First-principles data

LAK with a full core hole on r2SCAN geometries run on amorphous InGaZnO4 (cooled at 270 K/ps), O atom (neighbours Zn at 1.84 Å (which has 3 O), In at 2.09 Å (6 O), In at 2.11 Å (6 O); 3.0 Å from the defect) at an O vacancy (charge 0; the missing O was bonded to 1 In, 1 Ga and 2 Zn; nearest metals Ga at 1.7 Å, In at 1.8 Å, Zn at 2.5 Å, Zn at 2.6 Å and Ga at 3.4 Å) (remark: such values missed their lab check; a learned potential made the glass) finished: chemical shift of the O K absorption edge onset vs. the same atom with the defect absent = -0.14 eV, shift of the intensity-weighted mean energy of the O K-edge absorption vs. the same atom with the defect absent = -0.07 eV